DFT results

We ran PBEsol on tetragonal ordered Sr0.5Ca0.5Co2N2 (I422) (remark: doubtful: the cell and its end members may not have kept one structure) and found that its energy of mixing from SrCo2N2 and CaCo2N2 in the I4/mcm structure is 5.260 meV/atom.